Computed values

gaseous WClBr2, name: dibromochlorotungsten; ωB97M-V//ωB97X-D3(BJ); W 5d share of the orbital emptied by vertical ionization 73 %; Cl 3p share of the orbital emptied by vertical ionization 16 %; Br 4p share of the orbital emptied by vertical ionization 9 %; root-mean-square radius of the orbital emptied by vertical ionization 1.6 Å
gaseous WClBr3, name: tribromochlorotungsten; ωB97M-V//ωB97X-D3(BJ); W 5d share of the orbital emptied by vertical ionization 61 %; Br 4p share of the orbital emptied by vertical ionization 28 %; Cl 3p share of the orbital emptied by vertical ionization 8 %; root-mean-square radius of the orbital emptied by vertical ionization 1.8 Å
gaseous WCp(NO), name: (cyclopentadienyl)(nitrosyl)tungsten; ωB97M-V//ωB97X-D3(BJ) (remark: a ground state's spin is unsure; spin-contaminated); W 5d share of the orbital emptied by vertical ionization 37 %; O 2p share of the orbital emptied by vertical ionization 24 %; C 2p share of the orbital emptied by vertical ionization 19 %; N 2p share of the orbital emptied by vertical ionization 15 %; share of the orbital emptied by vertical ionization that lies outside the free atoms' occupied shells 6 %; root-mean-square radius of the orbital emptied by vertical ionization 2.0 Å
gaseous W(CO)4(NH3), name: amminetetracarbonyltungsten; ωB97M-V//ωB97X-D3(BJ); W 5d share of the orbital emptied by vertical ionization 57 %; O 2p share of the orbital emptied by vertical ionization 23 %; C 2p share of the orbital emptied by vertical ionization 14 %; root-mean-square radius of the orbital emptied by vertical ionization 1.8 Å
gaseous W(NtBu)(NMe2), name: (tert-butylimido)(dimethylamido)tungsten; ωB97M-V//ωB97X-D3(BJ) (remark: a ground state's spin is unsure; spin-contaminated); W 5d share of the orbital emptied by vertical ionization 63 %; N 2p share of the orbital emptied by vertical ionization 27 %; H 1s share of the orbital emptied by vertical ionization 4 %; share of the orbital emptied by vertical ionization that lies outside the free atoms' occupied shells 5 %; root-mean-square radius of the orbital emptied by vertical ionization 1.8 Å
gaseous WCl3Br2, name: dibromotrichlorotungsten; ωB97M-V//ωB97X-D3(BJ); W 5d share of the orbital emptied by vertical ionization 62 %; Cl 3p share of the orbital emptied by vertical ionization 21 %; Br 4p share of the orbital emptied by vertical ionization 14 %; root-mean-square radius of the orbital emptied by vertical ionization 1.8 Å
gaseous WCl(NH2), name: amidochlorotungsten; ωB97M-V//ωB97X-D3(BJ) (remark: a ground state's spin is unsure); W 5d share of the orbital emptied by vertical ionization 78 %; Cl 3p share of the orbital emptied by vertical ionization 16 %; root-mean-square radius of the orbital emptied by vertical ionization 1.5 Å
gaseous W(O)Me, name: methyloxotungsten; ωB97M-V//ωB97X-D3(BJ); W 5d share of the orbital emptied by vertical ionization 47 %; W 6s share of the orbital emptied by vertical ionization 24 %; O 2p share of the orbital emptied by vertical ionization 13 %; C 2p share of the orbital emptied by vertical ionization 6 %; share of the orbital emptied by vertical ionization that lies outside the free atoms' occupied shells 8 %; root-mean-square radius of the orbital emptied by vertical ionization 1.6 Å
gaseous W(C2H4)(CO)5, name: pentacarbonyl(ethylene)tungsten; ωB97M-V//ωB97X-D3(BJ); W 5d share of the orbital emptied by vertical ionization 63 %; O 2p share of the orbital emptied by vertical ionization 19 %; C 2p share of the orbital emptied by vertical ionization 14 %; root-mean-square radius of the orbital emptied by vertical ionization 1.9 Å
gaseous W(C2Me2)(CO)4, name: (2-butyne)tetracarbonyltungsten; ωB97M-V//ωB97X-D3(BJ); W 5d share of the orbital emptied by vertical ionization 46 %; C 2p share of the orbital emptied by vertical ionization 25 %; O 2p share of the orbital emptied by vertical ionization 21 %; share of the orbital emptied by vertical ionization that lies outside the free atoms' occupied shells 4 %; root-mean-square radius of the orbital emptied by vertical ionization 2.0 Å
gaseous WF3(OH), name: trifluoro(hydroxo)tungsten; ωB97M-V//ωB97X-D3(BJ); W 5d share of the orbital emptied by vertical ionization 67 %; W 6s share of the orbital emptied by vertical ionization 26 %; F 2p share of the orbital emptied by vertical ionization 4 %; root-mean-square radius of the orbital emptied by vertical ionization 1.4 Å